Q: What does WC give for MgBi2O6 [C2/m] (remark: doubtful: it includes the strain energy of another functional's geometry)?
A: The energy of formation is -1.02 eV per atom.

Q: What does DFT (LDA) give for Ca₃S₂Te [P3̄m1, trigonal] (remark: doubtful: it includes the strain energy of another functional's geometry)?
A: The energy of formation is -2.17 eV per atom.

Q: What does DFT (r2SCAN) give for Hf₂Nb₂GeSi [P4mm, tetragonal]?
A: The energy of formation is -0.35 eV per atom.

Task: estimate the DFT (LDA) result for ZnLiPSe₄ [I4̄, tetragonal].
Answer: energy of formation -0.47 eV per atom

Q: What does hybrid DFT (HSE06) give for ZnHgCd₂Te₂SeS [Pmm2, orthorhombic]?
A: The energy of formation is -0.57 eV per atom.

Q: What does DFT (LDA) give for Cd₂Pb₄Se₃Te₃ [Cm, monoclinic]?
A: The energy of formation is -0.38 eV per atom.

Q: What does vdW-DF give for Al₂Tl₂SeTe₃ [P3m1, trigonal]?
A: The energy of formation is -0.31 eV per atom.

Task: estimate the hybrid DFT (HSE06) result for TaB₃ [C2/m, monoclinic].
Answer: energy of formation -0.48 eV per atom

Task: estimate the OFR2 result for YSrBa₂ [Cmmm, orthorhombic] (remark: doubtful: it includes the strain energy of another functional's geometry).
Answer: energy of formation 0.17 eV per atom

Task: estimate the r²SCAN-L result for Ga₂Pd [Fm3̄m, cubic].
Answer: energy of formation -0.39 eV per atom

Q: What does MACE-MPA-0 (machine-learned potential) give for NbIr5 [Cmmm]?
A: The energy of formation is -0.34 eV per atom.

Q: What does BEEF-vdW give for HfZr2Pd [P4/mmm]?
A: The energy of formation is -0.35 eV per atom.

Q: What does hybrid DFT (HSE06) give for NiMg₂N₂ [C2/m, monoclinic]?
A: The energy of formation is -0.38 eV per atom.

Q: What does hybrid DFT (HSE06) give for Sc2Se3 [Pnma]?
A: The energy of formation is -1.81 eV per atom.

Q: What does DFT (PBEsol) give for AlCuW [Imma, orthorhombic]?
A: The energy of formation is -0.10 eV per atom.

Task: estimate the LAK result for AgCuAl2S4 [I-42m] (remark: doubtful: it includes the strain energy of another functional's geometry).
Answer: energy of formation -0.97 eV per atom